Crystal & Space group & System & Method & Remark & Result \\
\hline
zinc-blende GaSb & F-43m & - & r²SCAN+D4 & - & volume 28.5 Å³ per atom \\
rh-indium oxide(0001) slab & - & 4.8 Å thick layer & PBEsol & - & mean distance to the nearest neighbour 2.031 Å; distance between the film's outermost nuclei 3.125 Å; shortest distance between two atoms 1.999 Å \\
chalcopyrite TlCuSe$_{2}$(110) slab & - & 4.1 Å thick layer & r2SCAN & - & surface energy 0.29 J/m² \\
monoclinic Mg$_{2}$PbI$_{3}$Br$_{3}$ & Pm & - & PBE+D3(BJ) & - & formation energy -1.34 eV per atom \\
4H-SiC & P63mc & (10-10) surface, 8.0 Å film, hydrogen-capped & LDA & - & ionization potential 4.98 eV \\
SrCaNi4As4 & C2/m & (010) surface, 8.2 Å film & PBEsol & - & mean distance to the nearest neighbour 2.425 Å; distance between the film's outermost nuclei 6.660 Å; shortest distance between two atoms 2.276 Å \\
Pd (palladium) & - & (110) surface plane, 11.1 Å thick layer & PBE & - & density of states within about 0.2 eV of the Fermi level 2.317 states/eV per atom \\
monoclinic AlAsN$_{2}$O(010) slab & Cc & 5.8 Å thick layer & HSE06@PBE & - & calculated band gap 3.21 eV \\
tetragonal SnCuAg & I4/mmm & - & PET-OMat-S (machine-learned potential) & - & volume 18.8 Å³ per atom \\
AuInSn2 & P-6m2 & - & r2SCAN & - & formation energy -0.02 eV per atom \\
alpha-Pd$_{3}$Nb & - & - & PBE & - & formation energy -0.43 eV per atom \\
delafossite AgInO2 & R-3m & (11-20) surface, 4.9 Å film & PBEsol & - & surface energy 0.99 J/m² \\
BN & P-6m2 & - & GLLB-SC & doubtful & hole mass (harmonic mean over directions) 1.523 m_e \\
hexagonal AlNiY & P$\bar{6}$2m & - & r²SCAN+rVV10 & - & formation energy -0.61 eV per atom \\
hexagonal MoN (molybdenum mononitride) & P6$_{3}$/mmc & neutral N vacancy (VN), 32-atom supercell & RPBE & - & density of states within about 0.4 eV of the Fermi level 0.448 states/eV per atom \\
monoclinic TaAs$_{2}$ (tantalum diarsenide) & C2/m & neutral As vacancy (VAs) (5-fold site), 36-atom supercell, As-rich conditions & r2SCAN & - & formation energy 3.05 eV \\